Simulation summary

Compound & System & Theory & Remark & Relative energy with respect to the ferroelectric Pca2_1 phase [meV per formula unit] \\
\hline
t-phase ZrO$_{2}$ (space group P42/nmc) with 3.12 cation% Ge and 3.12 cation% Ce & stress-free, one quasi-random Zr30GeCeO64 cell & r2SCAN & the same calculation in r2SCAN+rVV10 missed its lab check & -5.2 \\